crystal  symmetry  case  theory  remark  result  experiment
Pt4Fe  R-3m  Al substituting for Fe (Al_Fe), 1/7 substitution  GGA-PBEsol  -  D(E) averaged from about 0.4 eV below to about 0.4 eV above EF 1.089 states/eV per atom; spin polarization P close to the Fermi level -1.84 %; total spin moment per cell 20.27 Bohr magnetons; largest single-site spin moment (m_max) 2.867 Bohr magnetons  -
VNbSnS6  P3m1  -  PBEsol+DMFT  -  maximum PM-phase persistent d-shell moment 0.945 Bohr magnetons; largest equal-time local magnetic moment of any d shell 1.961 Bohr magnetons  -
Zn4Cd3Se7  R3  neutral Cd vacancy defect (Vac_Cd), 42-site supercell, all Δμ = 0 relative to the elemental phases  GGA-PBEsol  doubtful  E_f 3.02 eV  -
Cu2CoSc3  Cmmm  -  GGA-PBEsol  -  compression modulus 107 GPa  -
CuSr2P2O8(001) surface  C2/m  6.3 Å thick layer  r2SCAN+D3(BJ)-ATM  not the ground state  magnetic moment per atom 0.08 μB/atom  -
CuIr2Sc3  Cmmm  -  GGA-PBEsol  -  average volume per atom 16.3 Å3/atom  -
Ir2WNb  Pmmm  neutral Nb vacancy defect (Vac_Nb), cell size N_atoms = 32  HSE  -  D(E) averaged from about 0.4 eV below to about 0.4 eV above EF 0.598 states/eV per atom  -
PtNb4Ta5  -  slab model of the (110) surface, parent-cubic {110} orientation, thickness of about 9 Å, with replacement of the outermost niobium by hafnium  r²SCAN  -  vacuum work function 4.47 eV  -
Cu3AsS4  I-42m  Zn substituting for As, 1 in 5  GGA-PBEsol  -  substitutional energy -0.97 eV  -
Hf3ZrN  Pm-3m  P substituting for N, 1 in 8  HSE  -  D(E) averaged from about 0.4 eV below to about 0.4 eV above EF 0.668 states/eV per atom  -
Co2PtNi2  I4/mmm  -  HSE  doubtful: the run may have ended in a false, metastable or unconverged electronic or spin state  D(E) averaged from about 0.2 eV below to about 0.2 eV above EF 0.522 states/eV per atom; spin polarization P close to the Fermi level -56.06 %; largest single-site spin moment (m_max) 2.085 Bohr magnetons  -
Pd3RhZr8  P4/mmm  -  GGA-PBEsol  -  D(E) averaged from about 0.4 eV below to about 0.4 eV above EF 0.757 states/eV per atom  -
ZrY2As3(001) surface  I4/mmm  16.8 Å thick layer  HSE  -  D(E) averaged from about 0.2 eV below to about 0.2 eV above EF 0.275 states/eV per atom  -
Sn5Pd  Fmmm  Co substituting for Pd (Co_Pd), 1/4 substitution  PET-OMat-S (machine-learned potential)  -  substitutional energy 1.11 eV  -
Ni4Co4FeMn  Pmm2  -  HISS  doubtful: the cell isn't fully relaxed  D(E) averaged from about 0.4 eV below to about 0.4 eV above EF 0.289 states/eV per atom; spin polarization P close to the Fermi level -28.10 %; largest single-site spin moment (m_max) 4.221 Bohr magnetons  -
K6InTe4Cl  P63mc  Bi substituting for Te (4-fold site), 1 in 16  GAM  -  total spin moment per cell 1.001 Bohr magnetons; largest single-site spin moment (m_max) 0.329 Bohr magnetons  -
Ti3TaIn2C2  P3m1  (11-20) surface, 4.7 Å film  r²SCAN  -  average nearest-neighbor distance 2.258 Å; film thickness (nucleus to nucleus) 3.238 Å; min. internuclear distance 1.995 Å  -
Cs2Ge3Te5  C2/m  -  r²SCAN  -  calculated highest occupied to lowest unoccupied eigenvalue gap 0.064 eV  -
Pt2Hf2S3Se5  Cm  isolated sheet, 1 monolayer  LDA  doubtful  VBM depth below vacuum 5.63 eV  -
PtCaH4  -  slab model of the (001) surface, ca. 10 Å thick, in the ordered crystal's own setting, outermost H sites occupied by F  GGA-PBEsol  -  VBM depth below vacuum 4.90 eV  -
Sc2SiO5  I41/amd  -  MGGAC  -  effective mass of electrons 0.80 mₑ  -
GaIn3Se3S  Pmc21  isolated sheet, 2L  HISS  -  calculated Eg 2.33 eV  -
Bi4SeS3Cl4  Pm  -  r2SCAN+D3(BJ)  -  average distance d_avg from S to the 3 nearest atoms 2.683 Å; average distance d_avg from Se to the 3 nearest atoms 2.784 Å  -
B4 MgSe  -  Ir substituting for Mg (Ir_Mg), x_Ir = 2.78%  LDA  -  total spin moment per cell 3 Bohr magnetons; largest single-site spin moment (m_max) 1.786 Bohr magnetons  -
InPt2Tb(10-10) surface  P63/mmc  3.9 Å thick layer  GGA-PBEsol  -  magnetic moment per atom 1.48 μB/atom  -
NaCl-type MnN  -  Nb substituting for Mn (Nb_Mn), 1/16 substitution  r²SCAN  not the ground state  substitutional energy -1.32 eV  -
Ru5Sc6Ge(001) surface  Immm  20.2 Å thick layer  HSE  -  D(E) averaged from about 0.2 eV below to about 0.2 eV above EF 0.492 states/eV per atom  -
RhTeBr  C2/m  isolated sheet, 2L  HSE06+D3  -  average nearest-neighbor distance 2.584 Å; thickness t measured between outermost atomic centres 8.997 Å; average interlayer spacing 6.075 Å  -
Ti2ScCa2BaO9  P-3m1  -  SevenNet-0 (machine-learned potential)  -  highest Γ-point phonon frequency of the simulation cell 750.9 cm^-1  -
RuWGe2(110) surface  Fm-3m  6.5 Å thick layer  HSEsol+SOC  -  vacuum work function 4.63 eV  -
PdLa2As(001) surface  Cmcm  8.7 Å thick layer  HSEsol  -  calculated Eg 0.00 eV  -
stage-2 LiC12  -  isolated sheet, 1 monolayer  r2SCAN+D3(BJ)  -  calculated Eg 0.00 eV  bulk LiC12 (P6/mmm): band gap 0 eV (a metal, no gap)